Computed values

With RPBE ΔSCF on r²SCAN+rVV10 geometries, we obtain for a surface Cu atom (bonded to 7 Cu, and to Cl of the adsorbate; 0.1 Å above the adsorbate-free surface's top heavy atom; one of 2 alike) beside the adsorbed product of the step SiH2Cl2 → SiH2Cl* + Cl* on bare Cu(110) (coverage 0.93 per nm²) (remark: its lab check passed, but had no case like this; the product may have lower forms) a Cu 2p3/2 core-level binding energy (CLBE, Fermi-level reference, aligned to one measured peak) of 932.39 eV and a ΔBE(Cu 2p3/2) vs. the substrate peak of -0.42 eV.